Q: What does HSE06 give for Cr_i in HZO in P21, No. 4 (alloy with ordered site occupancies)?
A: The minimum Cr–O interatomic distance in charge state -2 is 2.00 Å.

Task: estimate the DD-RSH-CAM result for interstitial Cr in wurtzite BeO in P63mc (remark: the guest may have taken a host atom's site).
Answer: minimum Cr–O interatomic distance in charge state -1 1.93 Å